Calculated properties

Compound, Symmetry, Case, Method, Remark, Frequency of the lowest Γ-point optical mode (negative values denote imaginary frequencies) [1/cm]
dimanganese phosphide, No. 129, -, SevenNet-l3i5 (machine-learned potential), not the ground state, 109.6
H₂HgNCl, No. 51, +1% strain applied along the [010] axis, DFT (LDA), -, 46.21